Simulation summary

1. α-quartz germanium dioxide, nitrogen interstitial migration, singly negative: CCSD(T) embedded in RPA+ (remark: this method missed its lab check) activation energy for 3D migration 1.77 eV
2. diamond-cubic carbon, iron interstitial migration, net charge 0, unpaired electrons: 2: RPA+ on r2SCAN's orbitals activation energy for 3D migration 0.94 eV
3. rock salt magnesium oxide, migration of the Sc_Mg–V_Mg pair, singly negative: r2SCAN (remark: this method missed its lab check) activation energy for 3D migration 2.95 eV
4. Ba5SrO6 (#12), barium interstitial migration, ion charge: 2, path: the easiest: HSE06 on a learned potential's paths diffusion energy barrier 0.55 eV
5. GaP, Cl migration by the interstitial mechanism, zinc-blende, charge +1: RPA+ on HSE06's orbitals (remark: not checked against measurements) activation energy for 3D migration 1.28 eV
6. monoclinic zirconia, gold interstitial migration, triply positive: RPA+ on HSE06's orbitals (remark: this method missed its lab check) barrier height for (1 0 0) in-plane migration 3.84 eV
7. SiC, Cr migration by the interstitial mechanism, 4H, charge +1, unpaired electrons: 1: CCSD(T) embedded in RPA+ (remark: If the spin changes on the way, to 3 unpaired electrons, the barrier in r2SCAN could be as low as 3.01 eV; If the spin changes on the way, to 3 unpaired electrons, the barrier in HSE06 could be as low as 3.01 eV; If the spin changes on the way, to 5 unpaired electrons, the barrier in r2SCAN in the smaller cell could be as low as 3.12 eV; this method missed its lab check) barrier height for (0 0 1) in-plane migration 3.54 eV
8. rhombohedral lanthanum aluminate, platinum interstitial migration, doubly positive: HSE06 migration barrier for 3D diffusion 3.93 eV